First-principles data

| Crystal | System | Method | Remark | Work function of the uncoated surface [eV] |
|---|---|---|---|---|
| bare Ru(0001) | ordered monolayer of the thiol C8H18S (R-SH → RS* + ½ H2, R = octyl), 3.97 molecules per nm², 1 per cell | optB88-vdW on rev-vdW-DF2 geometries | not checked against measurements; noisy by about 0.05 eV | 5.32 |
| bare TiN(100) | ordered monolayer of the alkyne C14H26 (R-C≡CH → RCC* + ½ H2, R = dodecyl), 3.74 molecules per nm², 1 per cell | optB88-vdW on rev-vdW-DF2 geometries | not checked against measurements; noisy by about 0.05 eV | 3.20 |
| clean copper (111) surface | ordered monolayer of the thiol C12H10S (R-SH → RS* + ½ H2, R = biphenyl-4-yl), 1-molecule cell, 3.64 molecules/nm² | rev-vdW-DF2 | not checked against measurements | 5.07 |
| bare Ag(111) | ordered monolayer of the thiol C8H18S (R-SH → RS* + ½ H2, R = octyl), 5.56 molecules per nm², 2 per cell | rev-vdW-DF2 | not checked against measurements | 4.77 |
| clean gold (111) surface | ordered monolayer of the thiol C18H38S (R-SH → RS* + ½ H2, R = octadecyl), 2-molecule cell, 5.49 molecules/nm² | rev-vdW-DF2 | not checked against measurements; without the herringbone reconstruction | 5.48 |
| clean iridium (111) surface | ordered monolayer of the thiol C12H26S (R-SH → RS* + ½ H2, R = dodecyl), 2-molecule cell, 4.49 molecules/nm² | BEEF-vdW on rev-vdW-DF2 geometries | not checked against measurements | 5.72 |
| clean molybdenum (110) surface | ordered monolayer of the amine C6H7N (R-NH2 → RNH2*, R = phenyl), 2-molecule cell, 4.09 molecules/nm² | optB88-vdW on rev-vdW-DF2 geometries | not checked against measurements; noisy by about 0.05 eV | 4.85 |
| clean tungsten (110) surface | ordered monolayer of the carboxylic acid C9H18O2 (R-COOH → RCOO* + ½ H2, R = octyl), 2-molecule cell, 4.04 molecules/nm² | r2SCAN+rVV10 on rev-vdW-DF2 geometries | not checked against measurements | 5.01 |
| clean rhodium (111) surface | ordered monolayer of the thiol C8H18S (R-SH → RS* + ½ H2, R = octyl), 1-molecule cell, 4.02 molecules/nm² | optB88-vdW on rev-vdW-DF2 geometries | not checked against measurements; noisy by about 0.05 eV | 5.45 |
| clean cobalt (0001) surface | ordered monolayer of the carboxylic acid C7H6O2 (R-COOH → RCOO* + ½ H2, R = phenyl), 1-molecule cell, 3.17 molecules/nm² | optB88-vdW on rev-vdW-DF2 geometries | not checked against measurements; noisy by about 0.05 eV | 5.24 |
| clean tantalum (110) surface | ordered monolayer of the phosphonic acid C18H39O3P (R-PO(OH)2 → RPO3H* + ½ H2, R = octadecyl), 2-molecule cell, 5.21 molecules/nm² | optB88-vdW on rev-vdW-DF2 geometries | not checked against measurements; noisy by about 0.05 eV | 4.99 |